Computed values

DFT (PBEsol) predicts that Ti-site Zr (site 4 of 4) in Hf1 N6 Nb1 Ti4 in Pm (substituted fraction x = 1/8) has a ΔE$_{sub}$ of 0.21 eV.

DFT (PBEsol) gives a neutral B interstitial in Pd2CuIn in P4/mmm (32-atom cell, from the pure elements) an E$_{form}$ of 0.43 eV.

SevenNet-l3i5 (machine-learned potential) predicts that CoIrPt2Si2 in P-4m2 has a volume per atom of 13.9 A^3/atom.

r2SCAN+SOC predicts that a neutral Au vacancy in Au2 Cu3 Zn3 in Pmmm (32 atoms per supercell) has an electronic density of states near the Fermi level (within about 0.4 eV) of 0.283 states/eV per atom.

r2SCAN-L gives Mo-site W in Mo1 Ni2 Ru2 in I4mm (substituted fraction x = 1/5) (remark: doubtful: it includes the strain energy of another functional's geometry) a ΔE$_{sub}$ of 0.13 eV.

r2SCAN meta-GGA predicts that P-site Ge in Hg1 Na1 O4 P1 in Cmcm (substituted fraction x = 1/4) has a unit cell dimension a of 5.909 Å, a b-axis lattice constant of 9.444 Å, a lattice parameter c of 6.520 Å, an average distance from the dopant site to its 4 nearest neighbors of 1.750 Å and a per-atom volume change ΔV/V$_{0}$ of 2.265 %.

SOGGA predicts that C2 Hf1 N2 Ti1 Zr2 in C2/m has an electronic density of states near the Fermi level (within about 0.4 eV) of 0.312 states/eV per atom.

HSE06 hybrid DFT gives the (001) surface of C1 Si1 V3 in Pnma (thickness t = 5.6 Å) an electron work function of 4.20 eV.

PET-MAD-S 1.6 (machine-learned potential) gives Zn2TiSnO6 in R3 a G$_{H}$ of 86.12 GPa, a VRH-averaged elastic modulus E of 225.1 GPa, an enthalpy of mixing ΔH$_{mix}$ from the R3c end members ZnTiO$_{3}$ and ZnSnO$_{3}$ of 13.13 meV atom⁻¹, a Poisson's ratio (Voigt–Reuss–Hill average) of 0.307, an isotropic aggregate V$_{P}$ of 7.125 km s⁻¹ and a v$_{t}$ (polycrystal) of 3.762 km s⁻¹.

DFT (PBEsol) gives a neutral Co vacancy in Co1 Fe3 in P4/nmm (32 atoms per supercell) an electronic density of states near the Fermi level (within about 0.4 eV) of 0.806 states/eV per atom, a degree of spin polarisation around E$_{F}$ of -7.19 %, a net magnetic moment of the simulation cell (spin only) of 71.32 Bohr magnetons and a maximum local spin moment of 2.675 Bohr magnetons.

LAK gives ZrTiZnGa in I-4m2 an electronic density of states near the Fermi level (within about 0.4 eV) of 0.696 states/eV per atom.

HISS+SOC predicts that the (010) surface of Nb1 O8 Ti1 W2 in Cmmm (thickness t = 10.3 Å) has an electron work function of 4.97 eV.